We ran HSE06 hybrid DFT on Mg2SnSiAs4 in I-4 ((100) plane strained biaxially by +2%) and found that its length of lattice vector c is 11.56 angstrom, its density ρ is 3.977 g cm⁻³, its mean distance to the closest neighbouring atom is 2.467 angstrom, its smallest first-neighbour distance of magnesium is 2.616 angstrom, its distance from magnesium to the furthest atom in its first coordination sphere is 2.654 angstrom and its out-of-plane strain normal to (100) is -2.130 %.